First-principles data

formula & case & theory & remark & E_seg vs. substitutional solute in bulk NiAl (E_seg < 0: segregation favored) [eV] \\
\hline
Co substitution for Al at the coincidence-lattice interface between NiAl(110) and O-terminated α-quartz SiO₂(0001) & substituting on the most open Al site, one solute atom per 1.74 nm², matched at 15:8 surface cells, rotated by 30°, SiO2 strained by 2.9% and 0.8% & DFT-r2SCAN & not checked against measurements; an idealized interface, with no sites tried inside the SiO2; the partner has distorted & 0.22 \\